Calculated properties

the reaction cyclo[CH(SiCl)CHCHCHCH]* → (Cp)* + SiCl* on Si-terminated IrSi(011) (axes b < a < c) by r2SCAN+rVV10//rev-vdW-DF2 (remark: the same calculation in rev-vdW-DF2 missed its lab check) -> transition-state energy relative to the adsorbed reactant 0.90 eV
elementary step CH2CCHC(CH2)O* + * → CH2CCHCCH2* + O* on Mo(111) by optB88-vdW//rev-vdW-DF2 (remark: the same calculation in rev-vdW-DF2 missed its lab check) -> transition-state energy relative to the adsorbed reactant 0.92 eV
elementary step CH3N* + * → CH2N* + H* on Rh(111) by RPBE//rev-vdW-DF2 -> transition-state energy relative to the adsorbed reactant 1.09 eV
CCHCHC(O)CHC* → CHCHC* + CCHCO* on Ru(10-15) by rev-vdW-DF2 (remark: this method missed its lab check) -> transition-state energy relative to the adsorbed reactant 0.52 eV
elementary step CH3NC* + * → CH2NC* + H* on W(110) by rev-vdW-DF2 (remark: this method missed its lab check) -> transition-state energy relative to the adsorbed reactant 0.89 eV
CH3CCH2(a) → CH3CCH(a) + H(a) on CoSi(100)-Co/Si by r2SCAN+rVV10//rev-vdW-DF2 (remark: the same calculation in rev-vdW-DF2 missed its lab check; the slab's lower magnetic state isn't used) -> transition-state energy relative to the adsorbed reactant 1.13 eV
reaction Mo((CH3)3CN)2(N(CH3)2)2(NH3)* → Mo((CH3)3CN)2(N(CH3)2)2* + NH3* on Mo/N-terminated β-Mo2N(001) by optB88-vdW//rev-vdW-DF2 (remark: the same calculation in rev-vdW-DF2 missed its lab check; the program warned about an electronic state) -> transition-state energy relative to the adsorbed reactant 0.45 eV
reaction Ti(NH2)(Cp)* → Ti(NH2)* + (Cp)* on N/Ti-terminated TiN(100) by optB88-vdW//rev-vdW-DF2 (remark: the same calculation in rev-vdW-DF2 missed its lab check) -> transition-state energy relative to the adsorbed reactant 2.08 eV
reaction chain-C6* → CCCC* + C2* on Ni-terminated δ-Ni2Si(100) (axes b < a < c), chain-C6: a chain of bare carbon atoms by r2SCAN+rVV10//rev-vdW-DF2 (remark: the same calculation in rev-vdW-DF2 missed its lab check) -> transition-state energy relative to the adsorbed reactant 1.29 eV
reaction Ni(PF3)* → Ni* + PF3* on Si-terminated NiSi2(111) by RPBE//rev-vdW-DF2 (remark: the top lies below the separated reactants or products) -> transition-state energy relative to the adsorbed reactant 1.03 eV
CH3OH* → CH3* + OH* on Ni(111) by rev-vdW-DF2 (remark: this method missed its lab check) -> transition-state energy relative to the adsorbed reactant 1.63 eV, transition-state energy relative to the gas-phase reactant 1.06 eV
decomposition of SiIOH* to OH* + SiI* on the Si-terminated (10-11) facet of hexagonal-phase MoSi2 by r2SCAN+rVV10//rev-vdW-DF2 (remark: the same calculation in rev-vdW-DF2 missed its lab check) -> transition-state energy relative to the adsorbed reactant 0.21 eV
CH2N_ads → CH2_ads + N_ads on aluminum-terminated Al3Ti(110) by r2SCAN+rVV10//rev-vdW-DF2 (remark: the same calculation in rev-vdW-DF2 missed its lab check) -> transition-state energy relative to the adsorbed reactant 1.17 eV
the reaction Si3H8* → SiH3SiHSiH3* + H* on Si-terminated MnP-type RhSi(011) (axes b < a < c) by r2SCAN+rVV10//rev-vdW-DF2 (remark: the same calculation in rev-vdW-DF2 missed its lab check; it probably has a faster way to split) -> transition-state energy relative to the adsorbed reactant 0.99 eV, transition-state energy relative to the gas-phase reactant -0.36 eV
SiCl2CH3(ads) → SiClCH3(ads) + Cl(ads) on Si-terminated NbSi2(10-12) by optB88-vdW//rev-vdW-DF2 (remark: the same calculation in rev-vdW-DF2 missed its lab check) -> transition-state energy relative to the adsorbed reactant 0.26 eV
reaction Pt(MeCp)(CH3)3* → Pt(CH3)3* + (MeCp)* on Pt(111) by rev-vdW-DF2 (remark: this method missed its lab check) -> transition-state energy relative to the adsorbed reactant 0.48 eV, transition-state energy relative to the gas-phase reactant -0.98 eV